Formula, System, Functional, Remark, Change in adsorption energy relative to the clean surface (positive = weaker binding) [eV]
"adsorbed CH3CH(CH3)OH on Rh(111) bearing 1.3 preadsorbed 1,1,1,5,5,5-hexafluoroacetylacetonate (hfac) groups per nm²", "1.57 nm² cell, hfac: hexafluoroacetylacetonate", r2SCAN+rVV10//rev-vdW-DF2, the same calculation in rev-vdW-DF2 missed its lab check on clean surfaces; the slab's lower magnetic state isn't used; the clean surface's cell may differ in width, -0.54
HI adsorbed on Ir(111) precovered with 7.8 Cl per nm², 1.03 nm² cell, rev-vdW-DF2, "this method missed its lab check on clean surfaces; the layer rearranges into a higher form than its reference, and a lower one may exist; an adsorbed state may be short-lived; the search may have missed a lower arrangement of the layer", 0.34
Ni(cyclo[C(CHCH3)CHCHCHCH])(EtCp) adsorbed on Ni/Si-terminated NiSi(111) precovered with 1.3 (EtCp) per nm², lateral cell area: 1.54 nm², r2SCAN+rVV10//rev-vdW-DF2, the same calculation in rev-vdW-DF2 missed its lab check on clean surfaces; an adsorbed state may be short-lived, 0.89
"COOH adsorbed on Ru(10-15) precovered with 2,4-dimethylpentadienyl at 1.2 per nm²", "1.69 nm² cell, dmpd: 2,4-dimethylpentadienyl", optB88-vdW//rev-vdW-DF2, the same calculation in rev-vdW-DF2 missed its lab check on clean surfaces; the clean surface's cell may differ in width, 0.00
Si2H6 adsorbed on the Si-terminated Mo3Si(110) surface pre-covered by 17.7 F nm⁻², lateral cell area: 1.35 nm², optB88-vdW//rev-vdW-DF2, the same calculation in rev-vdW-DF2 missed its lab check on clean surfaces; the surface itself rearranges; it may split as it lands; an adsorbate has partly split; it binds differently on the clean surface, 1.11
MoH2(EtCp)2 adsorbed on Mo(110) precovered with 9.1 H per nm², lateral cell area: 1.75 nm², r2SCAN+rVV10//rev-vdW-DF2, "the same calculation in rev-vdW-DF2 missed its lab check on clean surfaces; an adsorbate's ring lies on the surface, and has nearly left its metal; it may split as it lands", 0.36
Al(N(CH3)2)3 adsorbed on Al-terminated RuAl(100) precovered with 5.0 Cl per nm², 1.61 nm² cell, r2SCAN+rVV10//rev-vdW-DF2, the same calculation in rev-vdW-DF2 missed its lab check on clean surfaces; it binds differently on the clean surface, -0.69